First-principles data

At the HSE06 hybrid DFT level, the (101) surface of WFe5Al4 (P4/mmm) (5.6 Å film) (remark: doubtful) shows a workfunction of 4.10 eV.
At the PBEsol+DMFT level, Al₂CuMo (P4/mmm) shows a largest long-lived d-shell local moment in the paramagnetic state of 0.351 μ_B and a largest unscreened (instantaneous) d-shell local moment of 1.718 μ_B.